crystal; symmetry; method; static dielectric constant
aluminum monoxycarbide; #115; r2SCAN; 10.8